Computed values

Q: What does r2SCAN+D3(BJ) give for β-TiBr3 [P63/mcm] (at 3 GPa) (remark: doubtful: the k-mesh, or the interpolation on it, may be too coarse)?
A: The total magnetic moment per atom is 0.04 μB per atom.

Q: What does WC give for Na2TiCrS4 [P2/m]?
A: The total magnetic moment per atom is 0.49 μB per atom.

Q: What does BEEF-vdW give for iron manganese boride (Fe3MnB2) [Fmm2]?
A: The total magnetic moment per atom is 1.14 μB per atom.

Task: estimate the r2SCAN meta-GGA result for cesium gold manganese telluride (CsAuMnTe2) [Cmme] (remark: not the ground state).
Answer: total magnetic moment per atom 1.00 μB per atom

Task: estimate the r2SCAN+D3(BJ) result for W2VS5Te [Cm].
Answer: total magnetic moment per atom 0.09 μB per atom

Q: What does HSE06 hybrid DFT give for K2VCl3F [Immm] (remark: not the ground state)?
A: The total magnetic moment per atom is 0.43 μB per atom.

Q: What does N12-SX give for VInSbF6 [P3]?
A: The total magnetic moment per atom is 0.33 μB per atom.

Q: What does r2SCAN+D3(BJ) give for TaReS3Te [P3m1]?
A: The total magnetic moment per atom is 0.17 μB per atom.